Crystal & Case & Functional & Remark & ¹⁷O A_iso [MHz] & A_dip(¹⁷O) (A∥ = A_iso + 2A_dip) [MHz] \\
\hline
m-HfO2 & interstitial silver atom (Ag_i), charge 0, spin 1/2, about C1 symmetry, nucleus: O with 3 Hf at 2.03 to 2.15 Å, 2.56 Å from the atom with the most spin & r²SCAN on HSE06 geometries & this charge is never the stable one; in a test radical the isotropic part was over 25% off the all-electron value & -14.8 & -7.25 \\